{"formula": "cubic platinum dialuminide", "sg": "Fm3̄m, #225", "case": "Zn diffusion by exchange with a vacancy, on Al's site, paired with a vacancy of Al, rich limits set by the pure elements or spontaneous vacancies, ignoring other compounds", "xc": "r2SCAN", "remark": "this method missed its lab check; diffusion in real samples may be far faster", "activation energy of diffusion with equilibrium vacancies, Pt-rich [eV]": 2.01, "activation energy of diffusion with equilibrium vacancies, Al-rich [eV]": 3.46}
{"formula": "hexagonal niobium mononitride", "sg": "P6̄m2, #187", "case": "Pt diffusion by exchange with a vacancy, on N's site, paired with a vacancy of N, rich limits set by the pure elements or spontaneous vacancies, ignoring other compounds", "xc": "optB86b-vdW on r2SCAN geometries", "remark": "the same calculation in r2SCAN missed its lab check; diffusion in real samples may be far faster", "activation energy of diffusion with equilibrium vacancies, Nb-rich [eV]": 4.61, "activation energy of diffusion with equilibrium vacancies, N-rich [eV]": 7.28}